Calculated properties

Compound  Space group  Case  Theory  Remark  Result
hafnon (hafnium(IV) silicate)  -  silicon-phosphorus pair (Si(Hf)–P(Si)), charge -1, atom: O with 1 P at 1.50 Å and 1 Hf at 2.19 Å, 1.5 Å from the defect  HSE06 ΔSCF on r2SCAN geometries  such values missed their lab check  change in oxygen 1s binding energy from its perfect-crystal value -0.20 eV
tungsten monocarbide  P-6m2  iridium diffusion via vacancies, on the W sublattice, in a pair with one W vacancy  r2SCAN  not checked against measurements  E_b(solute–vacancy), with E_b > 0 for attraction 0.66 eV
vacuum-separated HfO₂ (010) slab containing 6 cation planes and constructed from the antipolar orthorhombic structure (space group Pbca)  -  indexed with a = 10.0 Å, b = 5.2 Å, c = 5.0 Å, 2 × (O → NH) per 50 Å² on each surface  r2SCAN+rVV10  not checked against measurements  bulk-referenced out-of-plane strain between cation planes 1 and 2 (labeled from the surface, two-face average) -6.4 %; bulk-referenced out-of-plane strain between cation planes 2 and 3 (labeled from the surface, two-face average) 0.6 %; bulk-referenced out-of-plane strain between cation planes 3 and 4 (labeled from the surface, two-face average) 0.2 %
indium gallium zinc oxide  P2/m  zinc-lithium pair (Zn(Ga)–Li(Zn)), Ga and Zn ordered in rows, charge +1, spin 3/2, about C1 symmetry, nucleus: Zn with 4 O at 1.94 to 1.98 Å, 6.26 Å from the atom with the most spin  HSE06  -  eQV_zz/h (⁶⁷Zn) -6.42 MHz; quadrupole asymmetry parameter 0.80; spin density integrated over the atom's Voronoi cell 0.015 electrons; s contribution to the site's PAW-sphere spin magnetisation -0.007 electrons; l = 1 component of the spin population in the atom's PAW sphere -0.007 electrons; d-orbital spin population in the atom's PAW sphere 0.030 electrons
anatase (titanium(IV) oxide)  -  zinc-for-titanium substitution, spin state with total moment 2 μB for defect charge +2 and 1 μB for defect charge +1  DD-r2SCAN  the same atoms are lower as another defect; the host also self-traps holes; such values missed their lab check  vertical photoionisation energy for hole release from charge state +2 2.25 eV
amorphous gallium-zinc oxide (5:1 Ga:Zn)  -  10 non-hydroxyl O atoms (those within 4 Å of the defect) at interstitial H (charge -1; as a hydroxyl; nearest metals Ga at 2.3 Å, Ga at 2.3 Å, Zn at 3.0 Å, Ga at 3.0 Å and Ga at 3.1 Å)  r2SCAN  not checked against measurements; a learned potential made the glass; the structure isn't a minimum in HSE06; metals trap two of the electrons; without the cell's charged background, about 0.2 eV higher per unit of positive charge  mean initial-state ΔE_B(O 1s) relative to the same atoms with no defect -0.17 eV
amorphous In-Ga-Zn oxide (In:Ga:Zn = 5:1:3)  -  Ga atom (bonded to 5 O; 3.73 Å from the defect) at interstitial H (charge +1; as a hydroxyl; nearest metals In at 2.6 Å, In at 2.6 Å, In at 2.7 Å, In at 2.7 Å and In at 2.8 Å)  HSE06 on r2SCAN geometries  such values missed their lab check; a learned potential made the glass; the sign means little, as η is near 1  quadrupole interaction constant C_Q of the ⁷¹Ga nucleus 10.3 MHz
wurtzite gallium mononitride  -  sulfur-cadmium pair (S(N)–Cd(Ga)), charge 0, atom: Cd with 3 N at 2.14 to 2.15 Å and 1 S at 2.42 Å, part of the defect  r2SCAN  -  ground-state q_Bader(Cd) 0.95 e
CuAu-I ordered In₀.₅Ga₀.₅As  P-4m2  carbon-carbon pair (C(As)–C(As)), ordered alloy, lowest-energy configuration for each charge state  r2SCAN  the pair may not be bound; not checked against measurements  relaxation volume (charge state -2, electron reservoir at the VBM) -57.5 Å3; Ω_rel for q = -2 with E_F at the conduction-band minimum -88.2 Å3; dE_f/dε_∥ ((001) biaxial strain, tension positive, charge state -2, E_F = E_VBM) 310 meV/%; min ∂E_form/∂ε for uniaxial stress along tetragonal [100], tension positive, minimum taken over orientations, charge state q = -2, ε_F = VBM 141 meV/%; maximum strain derivative of the defect formation energy over orientations, uniaxial tension along [100] of the tetragonal cell, charge state -2, Fermi level at the VBM 164 meV/%
cubic BN (F-43m) with Mg on 6.25% of the B sites (5.3×10²¹ cm⁻³)  -  periodic array of neutral dopants, at the undoped r2SCAN lattice, no spin-orbit coupling  LAK on r2SCAN geometries  not checked against measurements  computed energy gap of the pure host crystal 5.528 eV
pristine Ta(110)  -  Cl atom (in Cl2Ti; bonded to Ti, and to 2 Ta of the surface; one of 2 alike) of the adsorbed product of the step TiCl3* → TiCl2* + Cl* (earlier: TiCl4 dissociates at its bond to Cl), coverage = 0.81/nm2  r2SCAN ΔSCF on r2SCAN+rVV10 geometries  its lab check passed, but had no case like this; may be in another magnetic state; the product may have lower forms  BE(Cl 2p3/2) relative to the Fermi edge with single-line experimental calibration 199.69 eV
polar orthorhombic (Pca21) HfO2 with Eu on 18.8% of the cation sites and compensating vacancies on 4.69% of the O sites  -  stress-free, one quasi-random Hf26Eu6O61 cell, single domain, axis 1 the long one and 3 along the polarization as counted from fluorite  LDA  not checked against measurements; the polar phase is strongly distorted; a more distorted form of the stress-free polar phase is lower  e31 piezoelectric coefficient -0.03 C m⁻²; e32 piezoelectric coefficient -0.77 C m⁻²; e15 piezoelectric coefficient 0.21 C m⁻²; e24 piezoelectric coefficient 0.55 C m⁻²
SiH₄ adsorbate on Si-terminated NiSi₂(111) bearing 13.0 Ni atoms nm⁻²  -  slab area 1.15 × 10⁻¹⁴ cm² per cell  r2SCAN+rVV10//rev-vdW-DF2  the same calculation in rev-vdW-DF2 missed its lab check on clean surfaces; it binds differently on the clean surface  change in adsorbate binding energy from the clean surface (positive = weakened, negative = strengthened) -1.71 eV
amorphous In₂O₃ (a-In₂O₃)  -  O atom (bonded to 5 In; 2.77 Å from the defect) at interstitial H (charge -1; as H on metal; nearest metals In at 1.8 Å, In at 2.0 Å, In at 2.9 Å, In at 3.1 Å and In at 3.1 Å)  LAK on r2SCAN geometries  such values missed their lab check; a learned potential made the glass; usually not the lowest form at this charge; includes a lasting rearrangement of the glass; the sign means little, as η is near 1  C_Q(¹⁷O) -1.17 MHz
ordered Hf₀.₅Zr₀.₅O₂  Pc  lanthanum-gallium pair (La(Hf)–Ga(Hf)), polar orthorhombic phase, Hf and Zr in alternate (001) planes, charge -1, spin 1/2, about C1 symmetry, nucleus: Zr with 7 O at 2.05 to 2.32 Å, 2.15 Å from the atom with the most spin  DD-PBE0 on HSE06 geometries  this charge is never the stable one; the isotropic part lacks core polarization  anisotropic component (A∥ − A_iso)/2 of the ⁹¹Zr hyperfine tensor -3.87 MHz
beryllium telluride  F-43m  under [110] uniaxial tensile stress  r2SCAN  on a coarse k-mesh that may miss the band edges  bandgap at the r2SCAN peak stress 1.26 eV